Computed values

We ran r2SCAN+rVV10 on a single Ge adatom on Pt(111) (remark: the program warned about an electronic state) and found that its shortest interatomic distance to Pt at the equilibrium adsorption site (lowest in energy) is 2.43 Å, its Δz from the clean surface's topmost atom, at the most stable binding site is 1.90 Å, its net Bader charge at the lowest-energy adsorption site is 0.68 e, its adatom local spin magnetic moment, magnitude, by Hirshfeld analysis at the energetically most favorable site is 0.00 μB and its hcp−fcc hollow-site energy difference is 0.003 eV.